| Compound | Space group | Theory | Remark | Energy relative to the composition-weighted average of Co4P4SeS3 and Co4As4SeS3 in their R3 forms [meV per atom] |
|---|---|---|---|---|
| Co4As3PSeS3 | R3, no. 146 | DFT-LDA | doubtful: it includes the strain energy of another functional's geometry | -3.184 |